HSE06@PBE run on Mg2Cd2Te3Se (C2), -1.5% biaxial strain in the (001) plane, other dimensions held finished: calculated electronic band gap = 2.28 eV
PBE0@PBE run on gallium antimonide-I, external pressure of 3 GPa finished: calculated electronic band gap = 1.74 eV [experiment: GaSb (zincblende, F-43m) at ambient pressure: band gap = 0.67 eV (300 K)]